Simulation summary

[HSE06] LaNbS4 in I41/a, on the lattice of LaVS4: theoretical Eg (direct) = 2.148 eV